Calculated properties

1. Ru4Ti3Al (Im-3m): MACE-MPA-0 (machine-learned potential) energy of mixing ΔE_mix (reference states: RuAl and RuTi, both in space group Pm3̄m) -38.96 meV per atom